Computed values

When Ca$_5$Te$_4$S (Immm) is calculated with r²SCAN+rVV10, the isochoric specific heat at 298 K is 0.322 J/(g K). When SrMg2Pt (Cmcm) is calculated with r²SCAN, the resistivity rise at 300 K is 0.36 % per K, the resistivity at 77 K is 3.5 μΩ cm, the resistivity of 8nm wire along best of three axes at 300 K is 24 μΩ cm, the current weighted mean free path at 300 K is 11 nm, the Drude lifetime at 300 K is 14 fs and the electronic thermal conductivity by Wiedemann Franz at 300 K is 38 W/(m K). We ran r²SCAN + spin-orbit coupling on mobile electrons in K$_2$PtTe$_2$ (Immm) (remark: The undoped crystal's own electrons and holes change the coefficient by 10 μV/K or more up to 10¹⁸ per cm³ at 900 K, and the second set's often at heavier doping and lower temperature too. Those values hang on the gap, and on giving electrons and holes the same relaxation time. r2SCAN usually makes a gap too narrow. HSE06 gives these bands a gap of 1.39 eV) and found that its Seebeck coefficient at 900 K (doping 1e+18 per cm³) is -506 μV/K, its Seebeck coefficient at 900 K (doping 1e+19 per cm³) is -480 μV/K, its Seebeck coefficient at 900 K (doping 1e+20 per cm³) is -286 μV/K and its Seebeck coefficient at 900 K (doping 1e+21 per cm³) is -98 μV/K. We ran HSE06 + spin-orbit coupling on ZnAs (Pbca) and found that its undoped conductivity over relaxation time (a, 600 K) is 0.0015 ×10¹⁸ per Ω m s, its undoped conductivity over relaxation time (a, 900 K) is 0.048 ×10¹⁸ per Ω m s, its undoped conductivity over relaxation time (b, 600 K) is 0.0012 ×10¹⁸ per Ω m s, its undoped conductivity over relaxation time (b, 900 K) is 0.039 ×10¹⁸ per Ω m s, its undoped conductivity over relaxation time (c, 600 K) is 0.0016 ×10¹⁸ per Ω m s and its undoped conductivity over relaxation time (c, 900 K) is 0.051 ×10¹⁸ per Ω m s. When Zn$_2$SnSiAs$_4$ (I-4) (at 600 K) is calculated with r²SCAN, the median free path (heat carriers) is 99 nm, the median speed (heat carriers) is 2.4 km/s and the median lifetime (heat carriers) is 34 ps. When Ag$_3$AsS$_3$ (R3c) is calculated with r²SCAN, the refractive indices for light polarised (across c) is 2.825 and the refractive indices for light polarised (along c) is 2.560. As measured, it has a refractive index of 2.82 (proustite, single crystal, at 1064 nm, in the basal plane) and a refractive index of 2.7391 (proustite, single crystal, at 632.8 nm, along c, 293 K). When mobile holes (h⁺) in ZnP$_2$ (Pna2$_1$) is calculated with HSE06 + spin-orbit coupling, the Seebeck coefficient at 300 K (doping 1e+18 per cm³) is 558 μV/K, the Seebeck coefficient at 300 K (doping 1e+19 per cm³) is 363 μV/K, the Seebeck coefficient at 300 K (doping 1e+20 per cm³) is 192 μV/K and the Seebeck coefficient at 300 K (doping 1e+21 per cm³) is 88 μV/K. When mobile holes (h⁺) in HfNb$_3$O$_6$ (R-3) is calculated with HSE06 + spin-orbit coupling, the Seebeck coefficient at 300 K (doping 1e+18 per cm³) is 632 μV/K, the Seebeck coefficient at 300 K (doping 1e+19 per cm³) is 435 μV/K, the Seebeck coefficient at 300 K (doping 1e+20 per cm³) is 241 μV/K and the Seebeck coefficient at 300 K (doping 1e+21 per cm³) is 81 μV/K.